Calculated properties

DD-PBE0 on HSE06 geometries predicts that Hf on Al's site next to a vacancy of Al in α-Al2O3 [R-3c] (charge 0, spin 1, about C1 symmetry, nucleus: Al with 6 O at 1.83 to 1.96 Å, 1.88 Å from the atom with the most spin) (remark: the isotropic part lacks core polarization) has a ²⁷Al isotropic hyperfine coupling constant of -9.99 MHz and a ²⁷Al anisotropic hyperfine constant b (A∥ = a + 2b) of 0.71 MHz.

harmonic transition-state theory on rev-vdW-DF2 predicts that the reaction Ir(cod)(Cp)* → Ir(cod)* + (Cp)* on Ir(111) precovered with 7.4 O per nm² (1.61 nm² cell, cod: 1,5-cyclooctadiene) (remark: this method missed its lab check on clean surfaces' barriers; DFT didn't follow the whole path; may be too fast, as any rise to the separated fragments isn't counted) has a log₁₀ of the forward rate constant kf (s⁻¹) at 200 °C of -5.5, a log₁₀ of the forward rate constant kf (s⁻¹) at 300 °C of -2.1 and a log₁₀ of the forward rate constant kf (s⁻¹) at 400 °C of 0.3.

HSE06 predicts that a Sr substitutional on Al (Sr(Al)) in AlN (aluminum nitride) (charge +2, spin 3/2, about Cs symmetry, nucleus: Al with 4 N at 1.85 to 1.94 Å, 1.94 Å from the atom with the most spin, mean of 2 alike) (remark: the ground state is unsure; the isotropic part lacks core polarization) has a ²⁷Al isotropic hyperfine coupling constant of -6.85 MHz and a ²⁷Al anisotropic hyperfine constant b (A∥ = a + 2b) of 0.28 MHz.

harmonic transition-state theory on r²SCAN+rVV10//rev-vdW-DF2 predicts that the reaction Ni(EtCp)* + H* → Ni* + EtCpH* on Al-terminated NiAl(100) (EtCpH: 1-ethylcyclopentadiene) (remark: the same calculation in rev-vdW-DF2 missed its lab check on barriers; the saddle is only one stage's, and another may be higher; DFT didn't follow the whole path; the saddle is mainly another motion than the bond's breaking) has a log10 of the site-normalized forward rate constant in s⁻¹ at unit coverages, 200 °C of -12.1, a log10 of the site-normalized forward rate constant in s⁻¹ at unit coverages, 300 °C of -8.1, a log10 of the site-normalized forward rate constant in s⁻¹ at unit coverages, 400 °C of -5.2 and a log10 of the reverse reaction rate per site in s⁻¹ at unit coverages and 300 °C of -0.8.

rev-vdW-DF2 gives a single Bi adatom on bare GaAs(110) (remark: the same calculation in r2SCAN+rVV10 missed its lab check on barriers) an Ea for hopping along the fast-diffusion direction of 0.325 eV and a hopping barrier in the direction with the second-lowest diffusion barrier of 1.219 eV.

r²SCAN on HSE06 geometries predicts that the Ca–Li complex (Ca(Ga)–Li(Ga)) in beta-gallium(III) oxide [C2/m] (defect charge 0, S = 1/2, Ga positions (4 × O, d_avg = 1.84 Å) and (6 × O, d_avg = 2.00 Å), ~C1 point symmetry) has a spin population summed over all Ca atoms of 0.00 electrons, a spin population summed over all Ga atoms of 0.00 electrons, a spin population summed over all Li atoms of 0.00 electrons and a spin population summed over all O atoms of 1.00 electrons.

r2SCAN predicts that an O atom (bonded to 1 Ga and 2 Zn; 3.67 Å from the defect) at interstitial H (charge +1; as a hydroxyl; nearest metals Ga at 2.3 Å, Zn at 2.3 Å, Zn at 2.7 Å, Ga at 2.8 Å and In at 3.0 Å) in low-density a-InGaZnO4 (ρ = 5.53 g/cm³) (remark: not checked against measurements; a learned potential made the glass; without the cell's charged background, about 0.2 eV higher per unit of positive charge; with the core hole its sign may differ) has an initial-state O 1s core-level binding energy shift relative to the O average in the defect-free film of 0.30 eV and a change in the atom's initial-state O 1s binding energy on introducing the defect of 0.73 eV.

LAK on r²SCAN geometries gives a Ga atom (bonded to 4 O; 3.23 Å from the defect) at interstitial H (charge -1; as a hydroxyl; nearest metals Ga at 2.5 Å, Zn at 2.6 Å, Zn at 2.8 Å, Zn at 2.8 Å and Ga at 3.1 Å) in amorphous Ga-Zn oxide (Ga:Zn = 1:1) (remark: such values missed their lab check; a learned potential made the glass; metals trap two of the electrons; includes a lasting rearrangement of the glass) a ⁷¹Ga NMR quadrupolar coupling parameter C_Q of 16.0 MHz.